Calculated properties

Calculations on hexagonal tungsten mononitride [P-6m2, No. 187] with r2SCAN yield a width of hyperbolic range of 0.00 eV and a mean interband ε2 from 800 to 2500 nm of 31.

Calculations on Fe5Co3 [Immm, No. 71] with r2SCAN yield a width of hyperbolic range of 0.00 eV and a mean interband ε2 from 800 to 2500 nm of 22.

With r2SCAN, we obtain for Sr2YPt4Ge3 [P-4m2, No. 115] a width of hyperbolic range of 0.00 eV and a mean interband ε2 from 800 to 2500 nm of 33.

Calculations on LaSnSb2 [P4/mmm, No. 123] with r2SCAN+rVV10 yield a width of hyperbolic range of 0.00 eV and a mean interband ε2 from 800 to 2500 nm of 42.

With r2SCAN, we obtain for CaPd4Ga2Al [R-3m, No. 166] a width of hyperbolic range of 0.00 eV and a mean interband ε2 from 800 to 2500 nm of 23.

Calculations on La6AuSe5 [C2/m, No. 12] with r2SCAN+rVV10 yield a width of hyperbolic range of 0.00 eV and a mean interband ε2 from 800 to 2500 nm of 31.

Calculations on ScCu2Ge2 [I4/mmm, No. 139] with r2SCAN yield a width of hyperbolic range of 0.00 eV and a mean interband ε2 from 800 to 2500 nm of 32.

Calculations on Na8AuHg2 [C2/m] with r2SCAN yield a width of hyperbolic range of 0.00 eV and a mean interband ε2 from 800 to 2500 nm of 22.

With r2SCAN, we obtain for PdPtBi2 [P-3m1, No. 164] a width of hyperbolic range of 0.00 eV and a mean interband ε2 from 800 to 2500 nm of 40.

Calculations on Y2Pt2Al [C2/c, No. 15] with r2SCAN yield a width of hyperbolic range of 0.00 eV and a mean interband ε2 from 800 to 2500 nm of 39.

With r2SCAN, we obtain for YMgZr2 [P4mm] a width of hyperbolic range of 0.00 eV and a mean interband ε2 from 800 to 2500 nm of 41.

Calculations on SrZrAs2 [R3m, No. 160] with r2SCAN+rVV10 yield a width of hyperbolic range of 0.10 eV and a mean interband ε2 from 800 to 2500 nm of 14.

With r2SCAN, we obtain for Sr2ZnAl2 [C2/m] a width of hyperbolic range of 0.00 eV and a mean interband ε2 from 800 to 2500 nm of 30.

With r2SCAN, we obtain for SrRhPdAs2 [I-4m2, No. 119] a width of hyperbolic range of 0.00 eV and a mean interband ε2 from 800 to 2500 nm of 24.

With r2SCAN, we obtain for Ba6Au5Sb [Immm, No. 71] a width of hyperbolic range of 0.00 eV and a mean interband ε2 from 800 to 2500 nm of 18.

Calculations on Pd2PtSb4 [C2/m, No. 12] with r2SCAN yield a width of hyperbolic range of 0.00 eV and a mean interband ε2 from 800 to 2500 nm of 47.

Calculations on Ba3Pt7Au2 [R-3m, No. 166] with r2SCAN yield a width of hyperbolic range of 0.00 eV and a mean interband ε2 from 800 to 2500 nm of 24.

With r2SCAN, we obtain for YRh3Zn2 [P6/mmm] a width of hyperbolic range of 0.00 eV and a mean interband ε2 from 800 to 2500 nm of 53.

With r2SCAN, we obtain for La3Mg3Pt2Au [P-62m] a width of hyperbolic range of 0.00 eV and a mean interband ε2 from 800 to 2500 nm of 37.

With r2SCAN+rVV10, we obtain for BaRuInP [P4/nmm] a width of hyperbolic range of 0.28 eV and a mean interband ε2 from 800 to 2500 nm of 23.

With r2SCAN, we obtain for Ca3Au4Al7 [C2/m, No. 12] a width of hyperbolic range of 0.00 eV and a mean interband ε2 from 800 to 2500 nm of 53.

With r2SCAN, we obtain for Ir2In3 [P-3m1, No. 164] a width of hyperbolic range of 0.00 eV and a mean interband ε2 from 800 to 2500 nm of 24.

With r2SCAN, we obtain for Au4In2Ga [Cmcm] a width of hyperbolic range of 0.00 eV and a mean interband ε2 from 800 to 2500 nm of 57.

Calculations on YRh4Al3 [R-3m, No. 166] with r2SCAN yield a width of hyperbolic range of 0.00 eV and a mean interband ε2 from 800 to 2500 nm of 28.

With r2SCAN, we obtain for Ba2NiPt3Sn4 [P-4m2, No. 115] a width of hyperbolic range of 0.00 eV and a mean interband ε2 from 800 to 2500 nm of 37.

With r2SCAN, we obtain for Ga4Al3 [C2/m] a width of hyperbolic range of 0.00 eV and a mean interband ε2 from 800 to 2500 nm of 113.

Calculations on Sr3Ir2O7 [I4/mmm, No. 139] with r2SCAN yield a width of hyperbolic range of 0.56 eV and a mean interband ε2 from 800 to 2500 nm of 1.5.

Calculations on Y3Pt7Ge2 [Cmmm, No. 65] with r2SCAN yield a width of hyperbolic range of 0.00 eV and a mean interband ε2 from 800 to 2500 nm of 34.

With r2SCAN, we obtain for YSc2Ag2 [Cmcm, No. 63] a width of hyperbolic range of 0.00 eV and a mean interband ε2 from 800 to 2500 nm of 31.

With r2SCAN, we obtain for NdAu2Al2 [P4/nmm, No. 129] a width of hyperbolic range of 0.00 eV and a mean interband ε2 from 800 to 2500 nm of 29.

Calculations on Ca3Mg7Zn2 [R-3m, No. 166] with r2SCAN yield a width of hyperbolic range of 0.00 eV and a mean interband ε2 from 800 to 2500 nm of 46.

Calculations on Bi2SbAs [R3m] with r2SCAN+rVV10 yield a width of hyperbolic range of 0.00 eV and a mean interband ε2 from 800 to 2500 nm of 17.